crystal; space group; system; theory; density of states within about 0.4 eV of the Fermi energy [states/eV per atom]
Au4CuInSn6; P1; -; DFT (r2SCAN); 0.370
trigonal TaSn2Pt2Se10 (tantalum tin platinum selenide); P-3m1; neutral Ta_Sn, supercell size: 45 atoms; r2SCAN+D3(BJ)-ATM; 0.221